LuScGe2O7 [C2, no. 5] | HSE06 | avg. NN distance at the Lu site (6 neighbors) 2.246 Å